* thermal ALD of Mo on Mo(110) from MoOCl3, then O2, then NH3, doses: 10 Pa for 2 s then 100 Pa for 10 s then 100 Pa for 10 s, with 5 s purges: a mean-field microkinetic model on RPBE//rev-vdW-DF2 (worse than guessing on published processes) (remark: this model missed its lab check; saturation is unsure, as dense layers rebuild the surface; no growth of Mo, with solid Mo4O11 favoured; that may be false, as this functional puts deposition too far uphill) net Mo deposition per ALD cycle at 100 °C 0.00 atoms/nm², net Mo deposition per ALD cycle at 200 °C 0.00 atoms/nm², net Mo deposition per ALD cycle at 300 °C 0.00 atoms/nm², net Mo deposition per ALD cycle at 400 °C 0.00 atoms/nm²